Computed values

Compound & Space group & Method & Result \\
\hline
CuSc₆S₅ & C2/m, no. 12 & DFT-r2SCAN & plasma frequency ωp 2.53 eV; square root of the mean-square Fermi velocity 3.46 ×10⁵ m/s; ρ0 × λ 29.3 ×10⁻¹⁶ Ω m²; smallest principal plasma frequency 2.30 eV; maximum plasma energy ħω_p 2.67 eV; resistivity scaling figure of merit ρλ for the best axis 26.6 ×10⁻¹⁶ Ω m² \\
Cs₃CaF₇ & Cm, no. 8 & DFT-r2SCAN & VB1–VB2 splitting in the spin channel of the VBM 0.00 eV \\
C₁₂H₂₀N₂O₆ & P1̄, no. 2 & r2SCAN+rVV10 & [11̄0] hole mass 2.2 mₑ; mh* at 13° from [111] 19 mₑ; mh* at 12° from [111̄] 33 mₑ \\
SnGeTeSe & R3m & r2SCAN+rVV10 & shear modulus of elasticity 11.7 GPa; Young's modulus 30.0 GPa; Poisson ratio 0.29; crystallographic density Dx 5.49 g/cm^3; bulk modulus 19.8 GPa; universal anisotropy factor AU 2.4 \\
CsKPtBi₂ & Pmma, no. 51 & r2SCAN+rVV10 & electric field gradient Vzz at Cs 3.41 ×10²¹ V/m²; quadrupole asymmetry parameter for cesium 0.77; Cs quadrupolar coupling constant CQ (absolute value) 0.283 MHz; highest ν_NQR(Cs) 0.057 MHz; electric field gradient Vzz at K 3.93 ×10²¹ V/m²; quadrupole asymmetry parameter for potassium 0.72 \\
KTcH₂Br₈ & P1̄, no. 2 & r2SCAN+rVV10 shifted to the HSE06 gap & refractive index at 589 nm at 29° to the c axis 2.04; index of refraction at 28° to the b-axis for a wavelength of 589 nm 2.16; 589 nm refractive index along an indicatrix axis inclined at 31° to a 2.69 \\
EuCd₂As₂ & P3̄m1, no. 164 & r2SCAN+rVV10 & average Bader volume of Eu 20.7 Å^3; average Bader volume of Cd 21.5 Å^3; average Bader volume of As 29.8 Å^3 \\
C₄H₂O₄N₂ & P2₁/c, no. 14 & r2SCAN+rVV10 & energy above the convex hull 145 meV atom⁻¹; atomization energy per atom 5.38 eV per atom; crystallographic density Dx 2.08 g/cm^3 \\
LiCeTiO₄ & P4/nmm, no. 129 & DFT-HSE06 & calculated direct gap Eg^dir 1.57 eV \\
AgNb₁₃O₃₃ & C2, no. 5 & r2SCAN shifted to the HSE06 gap & 589 nm refractive index along an indicatrix axis inclined at 7° to a 2.18; refractive index along the b axis at 589 nm 2.22; 589 nm index of refraction with vibration direction nearly normal to (001) 2.27 \\
C₁₄H₁₂Br₂CdN₄S₂ & P1̄, no. 2 & r2SCAN+rVV10 & energy above the convex hull 240 meV atom⁻¹; atomization energy per atom 4.80 eV per atom; crystallographic density Dx 2.22 g/cm^3 \\
VFeBeGa & F-43m & DFT-r2SCAN & imaginary part of the interband dielectric function at 0.5 eV 39; imaginary part of the interband dielectric function at 0.75 eV 35; imaginary part of the interband dielectric function at 1 eV 42; imaginary part of the interband dielectric function at 1.25 eV 52; imaginary part of the interband dielectric function at 1.5 eV 39; imaginary part of the interband dielectric function at 2 eV 23 \\
Ni₂FeGe & P2₁/m, no. 11 & DFT-r2SCAN & Ni 3d partial density of states at the Fermi level per eV per Ni atom 0.60; Fe 3d partial density of states at the Fermi level per eV per Fe atom 0.77; Ge 4s partial density of states at the Fermi level per eV per Ge atom 0.054; Ge 4p partial density of states at the Fermi level per eV per Ge atom 0.24 \\
Pd₉Al₂Sn & P4/mmm, no. 123 & DFT-r2SCAN & mean atoms-in-molecules (AIM) charge on Pd -0.48 e; mean atoms-in-molecules (AIM) charge on Al 1.74 e; mean atoms-in-molecules (AIM) charge on Sn 0.87 e \\
CoCrCl₆ & C2, no. 5 & r2SCAN+U+rVV10 & in-plane effective mass of holes 7.4 mₑ; DOS effective mass m*_DOS (holes) 3.8 mₑ; NV (300 K) 1.8e+20 cm⁻³; VB1–VB2 splitting in the spin channel of the VBM 0.08 eV; E_VBM − E_VBM(opposite spin) 0.26 eV \\
C₃N & Cmmm, no. 65 & r2SCAN+rVV10 & elastic stiffness constant C44 0.7 GPa; elastic stiffness constant C55 1.2 GPa; elastic stiffness constant C66 240 GPa \\
Ni₅RhGe₂ & Pbam, no. 55 & DFT-r2SCAN & mean atomic volume 11.6 A^3/atom \\
Na₂VF₅ & C2/c, no. 15 & r2SCAN+U shifted to the HSE06 gap & refractive index nc at 589 nm 1.39; refractive index along the b axis at 589 nm 1.44; refractive index along a* (λ = 589 nm) 1.44 \\
Bi₂CoTiO₆ & P2₁/c, no. 14 & r2SCAN+U & largest sphere-integrated spin magnetisation 2.62 μB; energy difference E_non-AM − EAM between the most stable non-altermagnetic and altermagnetic orders -2.9 meV per magnetic atom \\
CaC₆ & P6₃/mmc, no. 194 & DFT-r2SCAN & E_form -0.06 eV per atom \\
Sr₂CoN₂ & I4/mmm, no. 139 & DFT-r2SCAN & B0 76 GPa \\
LaPdPt2 & P4/mmm & DFT-r2SCAN & E_form -0.89 eV per atom \\
CaAgGa6 & P4/mmm & DFT-r2SCAN & silver 4d occupation number per atom 9.6; occupied Ag 4d band center relative to the Fermi level -6.00 eV; gallium 4s occupation number per atom 1.1; occupied Ga 4s band center relative to the Fermi level -6.62 eV; gallium 4p occupation number per atom 2.2; occupied Ga 4p band center relative to the Fermi level -3.57 eV \\
LaPdGa₃ & Cmcm, no. 63 & DFT-r2SCAN & La 5d partial density of states at the Fermi level per eV per La atom 0.68; La 4f partial density of states at the Fermi level per eV per La atom 0.11; Pd 4d partial density of states at the Fermi level per eV per Pd atom 0.25; Ga 4s partial density of states at the Fermi level per eV per Ga atom 0.045; Ga 4p partial density of states at the Fermi level per eV per Ga atom 0.27 \\
ZrVB₃ & Cmcm, no. 63 & DFT-r2SCAN & unscreened Drude ħω_p 3.30 eV; minimum unscreened ħω_p over polarizations 3.10 eV; lowest plasmon excitation energy 22.12 eV; solar absorptance at zero transmittance 44 %; visible light transmittance of a 10 nm film 24 %; spectral width of the hyperbolic regime 0.00 eV \\
Zr₄Ni₂In₅ & P2/m, no. 10 & DFT-r2SCAN & imaginary part of the interband dielectric function at 0.5 eV 54; imaginary part of the interband dielectric function at 0.75 eV 38; imaginary part of the interband dielectric function at 1 eV 33; imaginary part of the interband dielectric function at 1.25 eV 29; imaginary part of the interband dielectric function at 1.5 eV 30; imaginary part of the interband dielectric function at 2 eV 22 \\
YHBr₂ & R3m, no. 160 & r2SCAN+rVV10 shifted to the HSE06 gap & static refractive index n(0) 2.08; optical permittivity ε_opt 4.32; refractive index n (λ = 589 nm) 2.14; optical birefringence (λ → ∞) 0.070; birefringence Δn at 589 nm 0.084; Abbe number Vd 24 \\
CaNiGeH & P4/nmm, no. 129 & DFT-r2SCAN & DOS at the Fermi level 0.32 per eV per atom \\
LiUBr5 & C2/c & r2SCAN+U & Li–Br nearest-neighbor distance 2.53 Å; U–Br nearest-neighbor distance 2.75 Å \\
C9H6Br3N & P-1 & r2SCAN+rVV10 shifted to the HSE06 gap & static refractive index n(0) 1.90; optical permittivity ε_opt 3.60; refractive index n (λ = 589 nm) 1.96; optical birefringence (λ → ∞) 0.502; birefringence Δn at 589 nm 0.581; Abbe number Vd 18 \\
BaCa₂ZnSe₄ & Cmcm, no. 63 & r2SCAN+rVV10 & Zn–Se nearest-neighbor distance 2.41 Å; Ca–Se nearest-neighbor distance 2.89 Å; Ba–Se nearest-neighbor distance 3.28 Å \\
TlBa2PuO6 & C2/m & r2SCAN+U & electric field gradient Vzz at Tl -9.03 ×10²¹ V/m²; quadrupole asymmetry parameter for thallium 0.49; electric field gradient Vzz at Ba -9.23 ×10²¹ V/m²; quadrupole asymmetry parameter for barium 0.89; Ba quadrupolar coupling constant CQ (absolute value) 52.7 MHz; highest ν_NQR(Ba) 29.6 MHz \\